First-principles data

Within rev-vdW-DF2, the decomposition of chemisorbed or physisorbed AlH(CH3)F to surface-bound AlH(CH3) and F on Al/Rh-terminated RhAl(110) (remark: this method puts whole depositions too far uphill; a bond is so stretched that an adsorbate may be little more than its pieces) is found to have a reaction energy for separately adsorbed reactants and products of 0.80 eV.
The reaction [C2H5O]* + HfCl4 → Cl* + [C2H5O]HfCl3* at a full inhibitor layer of ethanol (bound by EtOH → C2H5O* + ½ H2; 5.7 per nm²), less one molecule per cell, on Ru (0001), bare (A = 1.57 nm² per cell) was studied in rev-vdW-DF2//r²SCAN+rVV10 (remark: not checked against measurements), where its ΔE_rxn (separated reactants → adsorbed products) equals -2.60 eV.
Within HSE06-D3(BJ)//r²SCAN+rVV10, the reaction O-H* + HfCl4 → O-HfCl3* + HCl (first ligand exchange) on bixbyite In2O3(111) with a bridging hydroxyl coverage of 3.4 OH/nm² (A = 1.78 nm² per surface cell) (remark: not checked against measurements; other bonds change too) is found to have a ΔE_rxn from the separated reactants to the separated products of -1.23 eV, a ΔE_rxn from the separated reactants to the adsorbed products, prior to desorption of -1.55 eV and an energy required to desorb the gaseous product of 0.32 eV.
The reaction O-H* + Si(nPr)(OMe)3 → O-Si(nPr)(OMe)2* + MeOH (Si(nPr)(OMe)3 = trimethoxy(propyl)silane) on amorphous SiO2 film surface with an areal OH density of 4.1/nm² (A = 1.45 nm² per cell) was studied in HSE06-D3(BJ)//r²SCAN+rVV10 (remark: not checked against measurements; one patch of a glass that a learned potential made; the slab has a lower form), where its ΔE_rxn (separated reactants → adsorbed products) equals -1.33 eV, its ΔE_rxn (separated reactants → separated products) equals -1.00 eV and its energy of desorption of the volatile product equals 0.33 eV.
Within rev-vdW-DF2//r²SCAN+rVV10, the reaction [S]* + HfI4 → I* + [S]HfI3* at a full inhibitor layer of butanethiol (bound by BuSH → C4H9* + S* + ½ H2; 2.7 per nm²) on W (110), bare (A = 1.48 nm² per cell) (remark: not checked against measurements) is found to have a ΔE_rxn (separated reactants → adsorbed products) of -0.68 eV and a ΔE_rxn (separated reactants → separated products) of 3.51 eV.
The reaction NH2* → NH* + H* (decomposition of an adsorbed fragment; the group's H moves to a surface Si atom that is two bonds from its site) at two neighbouring top atoms (Si-NH2 and bare Si) on otherwise hydrogen-covered 4H-SiC(0001) (A = 0.98 nm² per surface cell) was studied in RPBE//r²SCAN+rVV10 (remark: not checked against measurements), where its energy of reaction equals 1.06 eV.
Within r²SCAN+rVV10//rev-vdW-DF2, the dissociation of adsorbed SiHCl2 into adsorbed SiHCl and Cl on Ir(111) (remark: not checked against measurements) is found to have a reaction energy for separately adsorbed reactants and products of -0.60 eV.
The reaction Si-N + H2O → Si-OH + H-N of one molecule with one Si-N bond in amorphous SiOCN with 11% H (modelled as Si40O40N18C10H14) (at one 1.73 Å bond picked for a low transition state, with the attacked Si bonded to 2 O, 1 N and 1 C, and the leaving N to 3 Si at angles of 107° and 135° to the bond) was studied in PBE0-D3(BJ) on r²SCAN+rVV10 geometries (remark: the same calculation in r2SCAN+rVV10 missed its lab check on reaction energies; the glass is a bond-switching model; the attacked bond doesn't fully break), where its energy change on reaction, starting from the free gas and the gas-free glass (negative when favoured) equals 0.24 eV.
The reaction [C2H5O]* + Hf(NMe2)4 → NMe2* + [C2H5O]Hf(NMe2)3 (Hf(NMe2)4 = tetrakis(dimethylamido)hafnium) at a full inhibitor layer of ethanol (bound by EtOH + OH* → C2H5O* + H2O; 5.4 per nm²) on amorphous Al2O3 film surface with an areal OH density of 7.2/nm² (A = 1.11 nm² per cell) was studied in ωB97M-V//r²SCAN+rVV10 (remark: not checked against measurements; in the adsorbed product the ligand only bridges to the surface; one patch of a glass that a learned potential made; the slab has a lower form), where its ΔE_rxn (separated reactants → adsorbed products) equals -0.38 eV.
Within rev-vdW-DF2, decomposition of adsorbed CCHCHCCCO to adsorbed CCHCHCC and adsorbed CO on the Rh(211) surface (remark: not checked against measurements) is found to have a reaction energy for separately adsorbed reactants and products of -1.16 eV.
The reaction Ru(EtCp)(NC4H4) → Ru(EtCp)* + NC4H4* (Ru(EtCp)(NC4H4) = (ethylcyclopentadienyl)(pyrrolyl)ruthenium) on Co (0001), bare (A = 0.84 nm² per cell) was studied in r²SCAN+rVV10 (remark: not checked against measurements), where its ΔE_rxn (separated reactants → adsorbed products) equals -2.35 eV.
Within RPBE//rev-vdW-DF2, the dissociation of adsorbed cyclo[C(CH2CH3)(SiI3)CHCHCHCH] into adsorbed EtCp and SiI3 on the Si-terminated (111) surface of NiSi2 (remark: not checked against measurements) is found to have a reaction energy for separately adsorbed reactants and products of -1.16 eV.
Within r²SCAN+rVV10, the reaction As-As + H2O → As-OH + H-As of one molecule with one As-As bond in amorphous As2Se3 (at one 2.48 Å bond picked as typical, with the attacked As bonded to 2 Se and 1 As, and the leaving As to 2 Se and 1 As at angles of 87° and 88° to the bond) (remark: this method missed its lab check on reaction energies; a learned potential made the glass) is found to have an energy change on reaction, starting from the free gas and the gas-free glass (negative when favoured) of 0.89 eV.
Within RPBE//rev-vdW-DF2, CH2CH* dissociation to CH2* + CH* on Al3Ta(110)-Al (remark: not checked against measurements) is found to have a reaction energy for separately adsorbed reactants and products of 0.25 eV.
the reaction Al(Me-amd)Cl* → Al(Me-amd)* + Cl* on Al/Co-terminated CoAl(110) (Me-amd: N,N'-dimethylacetamidinate) was studied in r²SCAN+rVV10//rev-vdW-DF2 (remark: this method puts whole depositions too far uphill; the slab's lower magnetic state isn't used), where its reaction energy for separately adsorbed reactants and products equals -0.19 eV.
The reaction C3H9OSi* + H2 → C3H10OSi + H* at a full inhibitor layer of (dimethylamino)trimethylsilane (bound by SiMe3(NMe2) + H* → SiC3H9* + C2H7N; 3.0 per nm²) on hydroxylated m-ZrO2(-111), bridging OH coverage 4.5 nm⁻² (A = 1.33 nm² per cell) was studied in optB88-vdW//r²SCAN+rVV10 (remark: r2SCAN+rVV10 missed its lab check on layers' densities and losses), where its ΔE_rxn (separated reactants → adsorbed products) equals 1.04 eV, its ΔE_rxn (separated reactants → separated products) equals 2.24 eV and its energy of desorption of the volatile product equals 1.20 eV.